Calculated properties

* MnW5 (Cmmm), spins alternating (110) planes: r2SCAN N(E) within ~0.4 eV of E_F 0.664 states/eV per atom, largest single-site spin moment (m_max) 2.587 μB
* Mo2AlCo5 (Amm2): HSE03 magnetic moment 1.1 μB/atom